Formula; Symmetry; Case; Functional; Remark; Defect formation energy [eV]
Mo3VSe3Te5; P3m1; neutral vacant selenium site (site 1 of 3), 36-atom cell, chemical potentials of the pure elements; hybrid DFT (HSE06); doubtful: it includes the strain energy of another functional's geometry; 0.00
Rb2KCu3As2; R-3m; neutral K-on-Rb antisite, 32-atom cell, from the pure elements; DFT (r2SCAN); -; -0.14
TiV3; Fm-3m; neutral V-on-Ti antisite, 32-atom cell, V-rich; DFT (LDA); doubtful: it includes the strain energy of another functional's geometry; 0.24
Al4Ta2C5; C2/m; neutral vacant carbon site (next to 3 Al and 3 Ta), 33-atom cell, chemical potentials of the pure elements; mBEEF; doubtful: it includes the strain energy of another functional's geometry; 1.12
CaPtP; P-3m1; neutral Ca vacancy, 54-atom cell, from the pure elements; DFT-PBEsol; doubtful; 4.15
NaMgIrH6; F-43m; neutral sodium antisite on the magnesium site, 36-atom cell, chemical potentials of the pure elements; rSCAN; doubtful: it includes the strain energy of another functional's geometry; 2.57
Sn3PtS4Se4; Pm; neutral vacant tin site (next to 2 S and 4 Se), 24-atom cell, chemical potentials of the pure elements; HSE06+D3(BJ); doubtful: it includes the strain energy of another functional's geometry; 4.47
Hf3Ru2Ir; P4/mmm; neutral ruthenium antisite on the iridium site, 24-atom cell, chemical potentials of the pure elements; hybrid DFT (HSE06); doubtful: it includes the strain energy of another functional's geometry; -0.10
RbGeVCl6; P312; neutral He interstitial, 27-atom cell, from the pure elements; PET-OMat-S (machine-learned potential); -; 0.15
SrMg6Zn4; P-6m2; neutral vacant zinc site (8-fold site), 33-atom cell, chemical potentials of the pure elements; N12; doubtful: it includes the strain energy of another functional's geometry; 0.94
Ba2Au5Ge3; P-4m2; neutral Au vacancy (site 3 of 4), 30-atom cell, from the pure elements; hybrid DFT (HSE06); doubtful: it includes the strain energy of another functional's geometry; 1.10
Al3BN2P2; P3m1; neutral vacant nitrogen site (next to 1 B), 32-atom cell, chemical potentials of the pure elements; DFT (LDA); doubtful: it includes the strain energy of another functional's geometry; 5.00
Y2Ir3Ga; R-3m; neutral iridium antisite on the yttrium site, 48-atom cell, chemical potentials of the pure elements; hybrid DFT (HSE06); doubtful: it includes the strain energy of another functional's geometry; 3.00
YSc3Al2N6; C2/m; neutral yttrium antisite on the scandium site (site 2 of 2), 36-atom cell, chemical potentials of the pure elements; DFT (LDA); doubtful: it includes the strain energy of another functional's geometry; 0.62
EuGaGe; P63/mmc; neutral Ga vacancy, 36-atom cell, from the pure elements; MACE-MPA-0 (machine-learned potential); -; 0.79
Nb3C2; R-3c; neutral hydrogen in an interstitial position, in the carbon-rich limit, using a cell of 40 atoms; r²SCAN-L; doubtful: it includes the strain energy of another functional's geometry; -0.24
La3P2S; P-3m1; neutral vacant lanthanum site (next to 3 P and 3 S), 54-atom cell, chemical potentials of the pure elements; rMS-RPBEl; doubtful: it includes the strain energy of another functional's geometry; 3.96
Mg2HfSnO6; R3; neutral hafnium antisite on the tin site, 40-atom cell, chemical potentials of the pure elements; PET-OMat-S (machine-learned potential); -; -5.65
Si2CGe; Pmc2_1; neutral vacant silicon site (site 3 of 4), 32-atom cell, chemical potentials of the pure elements; r²SCAN+SOC; doubtful: it includes the strain energy of another functional's geometry; 1.17
CuGe2P3; Cc; neutral vacant phosphorus site (site 3 of 3), 36-atom cell, chemical potentials of the pure elements; hybrid DFT (HSE06); doubtful: it includes the strain energy of another functional's geometry; 2.50
PtPd9Au2; P4/mmm; neutral vacant palladium site (site 3 of 4), 24-atom cell, chemical potentials of the pure elements; DFT (r2SCAN); -; 1.06
Mo5CuAl2; P-4m2; neutral aluminum antisite on the molybdenum site (next to 4 Al, 2 Cu and 8 Mo), 32-atom cell, chemical potentials of the pure elements; hybrid DFT (HSE06); doubtful: it includes the strain energy of another functional's geometry; -0.76
Mg3Ga; P-6m2; neutral hydrogen in an interstitial position, in the magnesium-rich limit, using a cell of 48 atoms; SevenNet-0 (machine-learned potential); -; -0.16
Sr2CaPbSe4; P2/m; neutral vacant strontium site (site 2 of 2), 32-atom cell, chemical potentials of the pure elements; hybrid DFT (HSE06); doubtful: it includes the strain energy of another functional's geometry; 7.15
Ti3CuGa3; C2/m; neutral titanium antisite on the gallium site (next to 1 Cu, 3 Ga and 7 Ti), 42-atom cell, chemical potentials of the pure elements; vdW-DF3-opt1; doubtful: it includes the strain energy of another functional's geometry; 1.34
Y3Rh3In2; P6_3/mcm; neutral indium antisite on the rhodium site, 32-atom cell, chemical potentials of the pure elements; DFT-PBEsol; -; 1.21
In4PAs2Sb; P1; neutral vacant indium site (next to 2 As and 2 Sb), 32-atom cell, chemical potentials of the pure elements; DFT-PBEsol; -; 2.09
Sn2Sb2Se5; P-3m1; neutral Se-on-Sb antisite, 36-atom cell, from the pure elements; DFT (LDA); doubtful: it includes the strain energy of another functional's geometry; 1.38
PtAu3In2; C2/m; neutral vacant gold site (12-fold site), 36-atom cell, chemical potentials of the pure elements; r²SCAN-L; doubtful: it includes the strain energy of another functional's geometry; -0.14
CoCr2SSe3; P1; neutral Se vacancy (site 3 of 3), 28-atom cell, from the pure elements; hybrid DFT (HSE06); doubtful: it includes the strain energy of another functional's geometry; 1.92
Nb2Cu3Al; P6_3/mmc; neutral vacant copper site, 36-atom cell, chemical potentials of the pure elements; hybrid DFT (HSE06); doubtful: it includes the strain energy of another functional's geometry; 1.68
Sr2MgPt4Ga3; P-4m2; neutral Ga vacancy (8-fold site), 40-atom cell, from the pure elements; PET-MAD-S 1.6 (machine-learned potential); -; 2.10